PBEsol+D3(BJ) run on ZnAlGaSeTe3 (space group P1) finished: hole mass (harmonic mean over directions) = 0.240 m_e
mBJ run on orthorhombic ordered Al₀.₂₅Ga₀.₇₅Sb₀.₅As₀.₅ (space group Amm2) finished: hole mass (harmonic mean over directions) = 0.193 m_e